A defect pair of Cl at the C position and P at the Si position in 4H-silicon carbide (4H polytype, charge +2, Cs symmetry, local vibrational mode: the highest of 3, mostly of atoms other than the defect's P, in a phonon gap) was studied in RPBE at r2SCAN's lattice (remark: its lab check passed, but had no case like this), where its ν_harm equals 697 1/cm.